First-principles data

We ran MACE-MPA-0 (machine-learned potential) on orthorhombic Fe3NiP2 [Pmn2_1] and found that its formation energy from the elements is -0.48 eV atom⁻¹.
We ran PET-OMAD-S (machine-learned potential) on an ultrathin sheet of monoclinic Sc2Sb2S3Te3 [Cm] (1-layer) (remark: doubtful: it includes the strain energy of another functional's geometry) and found that its formation energy from the elements is -0.76 eV atom⁻¹.
We ran PBE+D3(BJ) on a sheet of SnSSe [P21/m] (1 layer) and found that its formation energy from the elements is -0.37 eV atom⁻¹.
We ran PET-OMAD-S (machine-learned potential) on rhombohedral LuScSbBi [R3m] and found that its formation energy from the elements is -0.80 eV atom⁻¹.
We ran r2SCAN+rVV10 on GeSb2Se4 [R3m] (remark: doubtful: it includes the strain energy of another functional's geometry) and found that its formation energy from the elements is -0.23 eV atom⁻¹.
When orthorhombic Mn3CuAu2Sn2 [Amm2] is calculated with AM05 (remark: doubtful: it includes the strain energy of another functional's geometry), the formation energy from the elements is 0.14 eV atom⁻¹.
When orthorhombic ScPb2NbO6 [Amm2] is calculated with MACE-MPA-0 (machine-learned potential), the formation energy from the elements is -2.41 eV atom⁻¹.
We ran optB88-vdW on tetragonal NbAs [I4_1md] (remark: doubtful: it includes the strain energy of another functional's geometry) and found that its formation energy from the elements is -0.58 eV atom⁻¹.